DFT results

pristine ruthenium (0001) substrate, reacted tricarbonyl(1,3-cyclohexadiene)ruthenium (split into C8H8O2Ru (on Ru) and CO (on Ru)), adsorbed at a surface density of 0.99 × 10¹⁴ per cm²
functional: r2SCAN on r2SCAN+rVV10 geometries
remark: other products may be lower
work function of the adsorbate-covered surface: 4.48 eV

pristine iridium (111) substrate, intact adsorbed SiH2I2, adsorbed at a surface density of 0.98 × 10¹⁴ per cm²
functional: r2SCAN on r2SCAN+rVV10 geometries
remark: at best metastable, as a reacted form is lower
work function of the adsorbate-covered surface: 4.14 eV

O-covered Mo(110) (0.50 ML, threefold sites, 2×1), intact adsorbed AlEt3, adsorbed at a surface density of 0.89 × 10¹⁴ per cm²
functional: r2SCAN on r2SCAN+rVV10 geometries
remark: at best metastable, as a reacted form is lower
work function of the adsorbate-covered surface: 4.60 eV